Formula, Symmetry, System, Functional, Remark, Result
clean (110) surface of tungsten, -, "bis(diethylamino)silane adsorbed on a full inhibitor layer of butanethiol (bound by BuSH → C4H9* + S* + ½ H2; 2.7 per nm²), less one molecule per cell,, 1.48 nm² cell, gas at 10 Pa", transition-state theory on rev-vdW-DF2//r2SCAN+rVV10, not checked against measurements; with estimated vibrations, "log10 θeq of the intact molecule at 250 °C, neglecting reactions 0.0"
isolated Br⁰–Xe⁰ atom pair, -, "lowest electronic state found, relative to the separate atoms", scalar-relativistic Hartree-Fock, not checked against measurements, E_int at R = 1.3 Å 82.65 eV; E_int at R = 1.4 Å 58.17 eV; E_int at R = 1.5 Å 41.15 eV; E_int at R = 1.6 Å 29.41 eV; E_int at R = 1.8 Å 15.59 eV; E_int at R = 2 Å 8.311 eV
gaseous NbF2, -, -, PBE0-D3(BJ), -, quartet-to-broken-symmetry-doublet energy difference 60.3 kJ/mol
gaseous AlCl2(OEt)⁻, -, "doublet, anion of: dichloro(ethoxo)aluminium", ωB97X-D3(BJ), -, Hirshfeld atomic charge of Al 0.16 e; Hirshfeld charge per Cl atom -0.36 e; partial charge of the coordinated ethoxy group in the Hirshfeld scheme -0.43 e; net Hirshfeld spin population at the Al site 0.79; Hirshfeld ρs per Cl atom 0.07; integrated Hirshfeld spin density on the ethoxo ligand 0.06
OH-terminated a-MoO3 (4.1 OH/nm²) as a model for molybdenum native oxide, -, "reaction O-H* + MoCl5 → O-MoCl4* + HCl at a full inhibitor layer of ethanol (bound by EtOH + OH* → C2H5O* + H2O; 3.4 per nm²), 1.46 nm² cell", HSE06-D3(BJ)//r2SCAN+rVV10, "not checked against measurements; from a constrained structure, not a true saddle; one patch of a glass that a learned potential made; the products lie above the transition state", "transition-state energy relative to the separated reactants -0.38 eV; ΔE‡ shift of the TS level by the inhibitor (inhibited − uninhibited, best site on each) -0.26 eV"
MoO2(acac)2 adsorbed on Mo(111), -, acac: acetylacetonate, rev-vdW-DF2, "some starts fell apart, so it may be short-lived", length of the longest C-O bond within the adsorbed species 1.41 Å; length of the longest Mo-O bond within the adsorbed species 2.27 Å
barium-doped tetragonal ZrO2 (space group P42/nmc) with Ba on 3.12% of its cation sites and compensating vacancies on 1.56% of its O sites, -, "clamped to the polar phase's (111) plane at -2% biaxial strain, in its own lowest orientation, one quasi-random Zr31BaO63 cell", r2SCAN+rVV10, "not checked against measurements; the tetragonal cell is distorted, and is tetragonal only on average", calculated bandgap (counting any defect levels) 4.44 eV
Σ7 (321)[-111] symmetric tilt grain boundary in fcc Al, -, "pulled along its normal at 0 K with the lateral lattice held, 52-site bicrystal 4.9 Å across at its narrowest with boundaries 14 Å apart, 450 eV cutoff, strain counted from the clean bicrystal's length, tension positive", GGA-PBEsol, -, tensile stress at 18% strain 9.4 GPa; tensile stress at 18.75% strain 9.6 GPa
pristine iridium (111) substrate, -, "N atom (bonded to 3 H, and to Ir of the surface) of intact adsorbed NH3, coverage 0.98 per nm²", PBEsol ΔSCF on r2SCAN+rVV10 geometries, -, "EB(N 1s) (EF = 0, calibrated to one experimental line) 400.06 eV"
"Zn and Hf co-doped wurtzite AlN (16.7% and 16.7% of cation sites, respectively)", -, "(0001) film at +1% biaxial strain, one quasi-random Al32Zn8Hf8N48 cell", HSE06 on r2SCAN+rVV10 geometries, this method missed its lab check, calculated bandgap (counting any defect levels) 3.28 eV
In-Ga-O in the amorphous phase (In:Ga at. ratio 1:5), -, "Ga atom (bonded to 4 O; 3.99 Å from the defect) at an O vacancy holding one H (charge +1; as H on metal; the missing O was bonded to 1 In and 2 Ga; nearest metals Ga at 1.8 Å, In at 2.2 Å, Ga at 2.3 Å, Ga at 3.4 Å and Ga at 3.7 Å)", HSE06 on r2SCAN geometries, such values missed their lab check; a learned potential made the glass, gallium-71 quadrupolar coupling C_Q 22.8 MHz
missing O atom near the interface of SiO2 with 4H-SiC(1-100), -, "1.2 Å into the amorphous SiO2 from interface 2, at a site bonded to 2 Si", HISS, one site in one model; shallow levels aren't counted; the defect moves or rebonds away from this site, thermodynamically stable charge state with EF at the 4H-SiC valence band maximum 2 e; thermodynamically stable charge state with the Fermi level at the 4H-SiC CBM -2 e
diamond cubic Si, Fd-3m, "interstitial Mn, charge +1, spin 2, about C3v symmetry, nucleus: Si with 4 Si at 2.36 to 2.41 Å and 1 Mn at 2.73 Å, 2.73 Å from the atom with the most spin, mean of 3 alike", HSE, the isotropic part lacks core polarization, isotropic ²⁹Si hyperfine parameter A_iso -3.85 MHz; ²⁹Si anisotropic HFCC A_aniso (A∥ = A_iso + 2A_aniso) -1.56 MHz
freestanding (110)-oriented tetragonal Hf0.5Zr0.5O2 (P42/nmc) thin film with a thickness of 2 cation layers, -, "indexed on a 3.6 × 3.6 × 5.2 Å cell, Hf and Zr in alternate planes, in-plane lattice relaxed, with areas as cut, bare, held to its symmetry", r2SCAN+rVV10, "not checked against measurements; the film left that phase as it relaxed, and what it became depends on the search", "cation layer 1 effective coordination number (layers numbered from the surface, mean of top and bottom) 5.8"
H3PO4-assisted hydrolysis of the Si–O bond in Si(CH3)(OH)2-OSi(OH)3 (a low-k organosilicate cluster model) in aqueous solution, -, "3 further explicit waters, etchant at 1 mol/L, direct path with no adduct", ωB97M-V/C-PCM//B3LYP-D4, this method missed its lab check, activation free energy at 25 °C (largest rise from the reactants or any earlier minimum) 89.5 kJ/mol; log10 of the reaction rate per bond in 1/s from the Eyring equation at 25 °C with 1 M etchant -2.9
the gas-phase reaction HCl + SiH(NH2)3 → H2 + SiCl(NH2)3, -, second reactant: a molecular model of a hydride on nitride; surface modeled: silicon nitride, transition-state theory with Eckart tunneling on ωB97M-V//ωB97X-D3(BJ), not checked against measurements, "log10 P_rxn (per collision, T = 100 °C, high-pressure limit) -17.0; log10 P_rxn (per collision, T = 200 °C, high-pressure limit) -14.3; log10 P_rxn (per collision, T = 300 °C, high-pressure limit) -12.6; log10 P_rxn (per collision, T = 400 °C, high-pressure limit) -11.3"
surface reaction SiF3N(CH3)2* → SiF2N(CH3)2* + F* on the Si-terminated IrSi(011) surface (axes b < a < c), -, -, r2SCAN+rVV10//rev-vdW-DF2, not checked against measurements, reaction energy with each species adsorbed separately -1.78 eV
aluminium nitride, -, Co interstitial (Co_i), r2SCAN with HSE06 band edges, a lower state may be missing; a further charge may be stable, q_max (stable charge states) 3 e; lowest value of q among the stable charge states -1 e
TiN(100) (bare) versus OH-terminated a-SiO2 at 4.1 per nm², -, "initial uptake of MoOF4 after the inhibitor acetylacetone (enol) (100 Pa; a full layer wherever it stays), precursor at 10 Pa", transition-state theory on optB88-vdW//r2SCAN+rVV10 (no better than guessing on published processes), "r2SCAN+rVV10 missed its lab check on sticking probabilities; first steps on ideal surfaces, not a film's selectivity; one patch of a glass that a learned potential made; the limits are for a further step that takes 1 s or no time; the slab has a lower form; this approach missed its lab check on selectivity; uptake on TiN(100) may be too low", lower limit of log10(uptake rate on TiN(100) / uptake rate on SiO2) at 250 °C -6.7; lower limit of log10(uptake rate on TiN(100) / uptake rate on SiO2) at 400 °C -8.3; lower limit of log10(uptake rate on TiN(100) / uptake rate on SiO2) at 550 °C -9.3; upper limit of lg(R_TiN(100)/R_SiO2) at T = 250 °C 0.1; upper limit of lg(R_TiN(100)/R_SiO2) at T = 400 °C -5.3; upper limit of lg(R_TiN(100)/R_SiO2) at T = 550 °C -4.4
CH3C(CH)OH adsorbed on the Ni(111) surface, -, -, r2SCAN+rVV10//rev-vdW-DF2, the same calculation in rev-vdW-DF2 missed its lab check, "reaction energy to form it from the gases CH4, H2O and H2 2.89 eV"
cleavage of the Ge–Si bond by aqueous HF2⁻ in the Ge(SiH3)(OH)2-SiH3 cluster model of SiGe, -, "3 further explicit waters, etchant at 1 mol/L, associative path", r2SCAN-D4/SMD//B3LYP-D4, this method missed its lab check, Gibbs free energy of the product complex relative to the separated reactants at 25 °C -25.4 kJ/mol
amorphous In2O3, -, "O atom (neighbours In at 2.06 Å (which has 6 O), In at 2.06 Å (6 O), In at 2.10 Å (6 O)), defect-free, quenched sample 3, 1 eV broadening, energy scale calibrated to ZnO's measured peak", r2SCAN with a full core hole, not checked against measurements; a learned potential made the glass, absolute height of the 1st of 2 peaks in the oxygen K-edge absorption spectrum 0.85 Mb; maximum cross-section σ_max of O K-edge absorption peak 2 of 2 0.80 Mb
amorphous SiO2 with 4.1 Si-CH3 per nm², -, "C atom (in C4F5; bonded to 3 C) of reacted hexafluorobutadiene (split into C5H3F5 (with CH3 from the slab, with no bond to the surface) and F (on Si)), coverage 0.69 per nm²", HSE06 ΔSCF on r2SCAN+rVV10 geometries, "its lab check passed, but had no case like this; one small patch, and a learned potential made the glass; other products may be lower", C 1s core-electron binding energy (CEBE) from the adsorbate-free substrate's vacuum level on a scale anchored to one measured line 291.59 eV
clean (0001) surface of ruthenium, -, "reaction Hf(OtBu)4 → C16H35HfO4* + H* (by C-H scission; Hf(OtBu)4 = tetrakis(tert-butoxo)hafnium) at a full inhibitor layer of pyridine (bound by pyridine → pyridine*; 2.5 per nm²), 1.57 nm² cell, gas at 10 Pa", transition-state theory on r2SCAN+rVV10, "not checked against measurements; the inhibitors move aside, over an unknown barrier; with estimated vibrations", "Arrhenius activation energy referenced to the adsorbed state at 250 °C 1.47 eV; log10(A / s⁻¹) for the reaction from the adsorbed state at 250 °C 11.4; log10 k_fwd (k_fwd in s⁻¹, adsorbed reactant) at 250 °C -2.8; common logarithm of the rate coefficient for the reverse process (per second) at 250 °C 5.1; log10 of the fraction of impinging molecules that react at 250 °C -12.9"
gaseous GaCpMe, -, name: (cyclopentadienyl)(methyl)gallium, ωB97M-V//ωB97X-D3(BJ), -, Ga 4s weight in the hole orbital created by vertical ionization 38 %; C 2p weight in the hole orbital created by vertical ionization 31 %; Ga 4p weight in the hole orbital created by vertical ionization 20 %; weight of the vertical-ionisation hole orbital outside the span of the occupied free-atom shells 5 %; RMS radius of the orbital vacated by vertical ionization 2.0 Å
dissociative attachment process e + PbCl3 → Cl⁻ + PbCl2 in the gas phase, -, -, PBE0-D3(BJ)//ωB97X-D3(BJ), not checked against measurements, thermodynamic energy threshold E_thr at 0 K -2.34 eV
third transition state in the aqueous cleavage of the Si-Si bond of Si(OH)3-SiH3 (a cluster model of silicon) by F⁻, -, "6 further explicit waters, etchant at 1 mol/L, associative path; at this point: H transfer", B3LYP-D4/C-PCM, -, internuclear distance of the scissile Si–Si bond to the leaving group 4.155 Å; magnitude of the imaginary wavenumber 912 cm⁻¹
reaction Ti(N(CH3)2)* → Ti(CH3NCH2)* + H* on Si-terminated C54-TiSi2(111), -, -, RPBE//rev-vdW-DF2, "the barrier may be too low, as DFT didn't follow the whole path", Ea from the adsorbed reactant 1.21 eV
hafnium metal, P6_3/mmc, "1/3[1-100](0001) slip, under 3% tensile strain along the plane's normal, counting the work against that constant stress", PBEsol on r2SCAN geometries, not checked against measurements, "unstable SFE with out-of-plane relaxation only 383 mJ/m²; generalized stacking fault energy (GSFE) at the end of the slip path, relaxed only normal to the fault plane 281 mJ/m²"
Ca-substituted polar orthorhombic HfO2 with Ca on 3.12% of cation sites and 1.56% of the O sites vacant to compensate it, -, "clamped to the polar phase's (001) plane at 0% biaxial strain, in its own lowest orientation, one quasi-random Hf31CaO63 cell", r2SCAN+rVV10, -, unit-cell volume per cation site 33.28 Å3; mean biaxial stress (tension positive) 0.0 GPa
oxygen vacancy (V_O) in the vicinity of the SiO2/Si(110) interface, -, "5.5 Å into the amorphous SiO2 from interface 2, at a site bonded to 2 Si, Fermi level at the VBM of Si, against O2 molecules", HSE, one site in one model; not checked against measurements, formation energy of the defect with charge q = +1 7.47 eV; formation energy of the defect with charge q = 0 6.03 eV
gaseous isopropoxodimethylgallium (GaMe2(OiPr)), -, "O atom (bonded to C and Ga), isolated molecule", PBEsol ΔSCF on r2SCAN+rVV10 geometries, "its lab check passed, but lacked some of these elements", "O 1s core ionization energy (vacuum-level reference, calibrated using one measured peak) 536.61 eV; shift in O 1s core ionisation energy relative to oxygen attached to 2 H in H2O gas -3.29 eV"